DFT results

KNaYCl5 (space group C2/c) by HSE -> theoretical least direct gap 6.23 eV, theoretical band gap with spin-orbit coupling 6.22 eV
Rb2Sr2NpO6 (space group C2/m) by HSE -> theoretical band gap 4.3 eV
Ho4FeGa12 (space group Im-3m) by r²SCAN -> reflectance (450 nm) 64 %, reflectance (550 nm) 61 %, reflectance (633 nm) 61 %, reflectance (650 nm) 62 %
CaMg6Zn6 (space group P6/mmm) by r²SCAN -> nearest neighbours (Zn–Zn) 2.70 Å, nearest neighbours (Mg–Zn) 2.78 Å, nearest neighbours (Ca–Mg) 3.11 Å
Ca2Pd6Ge (space group C2/m) by r²SCAN -> mean Bader basin volume (Ca) 13.0 Å³, mean Bader basin volume (Pd) 20.2 Å³, mean Bader basin volume (Ge) 14.8 Å³
MgZnPo2 (space group I-42d) by r²SCAN+rVV10 -> field gradient Vzz (Mg) 0.185 ×10²¹ V/m², field gradient's asymmetry (Mg) 0.00, quadrupole coupling size (Mg) 0.893 MHz, highest NQR line (Mg) 0.268 MHz, field gradient Vzz (Zn) -0.21 ×10²¹ V/m², field gradient's asymmetry (Zn) 0.00
Na2BaMn(PO4)2 (space group P-3m1) by r²SCAN+U -> log moment slope with log volume 0.02, hydrostatic bulk modulus 85.7 GPa
Y2IrSi (space group P21/m) by r²SCAN -> absorption of a small sphere in water (400 to 700 nm) 21 μm²/μm³, absorption of a small sphere in water (700 to 1350 nm) 6.3 μm²/μm³
AlCrS3 (space group Pnma) by r²SCAN -> nearest neighbours (Al–S) 2.23 Å, nearest neighbours (Cr–S) 2.42 Å
SrAg3Ge (space group I4mm) by r²SCAN -> plasma frequency 3.96 eV, rms Fermi velocity 5.83 ×10⁵ m/s, resistivity times mean free path 19.9 ×10⁻¹⁶ Ω m², lowest plasma frequency 3.73 eV, highest plasma frequency 4.39 eV, resistivity times mean free path along best axis 16.6 ×10⁻¹⁶ Ω m²
Y3(SeO3)4F (space group P6_3) by HSE -> theoretical least direct gap 6.23 eV, theoretical band gap with spin-orbit coupling 6.18 eV
TiVGe (space group P4/nmm) by r²SCAN (remark: elastically unstable) -> elastic constant (C11) 174 GPa, elastic constant (C12) 177 GPa, elastic constant (C13) 80.4 GPa, elastic constant (C33) 321 GPa, elastic constant (C44) 92.8 GPa, elastic constant (C66) 152 GPa